When the fourth transition state in the aqueous oxidation of the Ge-Si bond of Ge(OH)2F-SiH3 (a cluster model of SiGe) by H2O2 (3 further explicit waters, etchant at 1 mol/L, multistep oxidation; at this point: Ge-O forms, O-O breaks and 3 H transfers) is calculated with B3LYP-D4/C-PCM, the distance between the central Ge and the leaving Si is 6.360 Å, the imag. freq. (abs. value) is 485 cm⁻¹, the Ge-O distance (forming bond) is 2.318 Å and the angle θ between the incipient bond and the bond to the leaving group (LG) is 39 deg. We ran LC-ωPBE-D3(BJ)/SMD//B3LYP-D4 with no outer waters and a literature proton hydration energy on the aqueous half-reaction [MoOF4(H2O)] + e⁻ ⇌ [MoOF4(H2O)]⁻ (remark: the same calculation in ωB97M-V/SMD missed its lab check; the method's mean absolute error on like measurements is 0.44 V) and found that its standard redox potential (vs. SHE) is 1.12 V.